First-principles data

[hybrid DFT (HSE06)] rock-salt PrN, holes: peak relaxation-time-normalized power factor at 300 K = 37 ×10¹⁰ W/(m K² s), peak relaxation-time-normalized power factor at 600 K = 120 ×10¹⁰ W/(m K² s), peak relaxation-time-normalized power factor at 900 K = 210 ×10¹⁰ W/(m K² s)
[r2SCAN+rVV10] Eu4OBr6 (P63mc), T/K = 300: median MFP of heat-carrying phonons = 15 nm, median heat-carrier speed = 1.4 km/s, τ_median of heat-conducting phonons = 8.9 ps
[DFT (r2SCAN)] BaGeB2S6 (P1): electron Fröhlich parameter αe = 2.18, electron polaron stabilization energy = 58 meV, electron polaron effective mass = 1.9 m0, mean energy of the longitudinal polar phonons = 26 meV
[DFT (r2SCAN)] MoAl2O6 (P42/mnm), T/K = 600: κph = 5.5 W/(m·K), lattice thermal conductivity without isotope scattering = 5.5 W/(m·K), κph with boundary scattering for 100 nm grains = 4.6 W/(m·K), lattice thermal diffusivity = 1.4 mm²/s, CV = 3.88 MJ/(m³ K), heat-capacity-weighted phonon–phonon linewidth in per cent of frequency = 5.0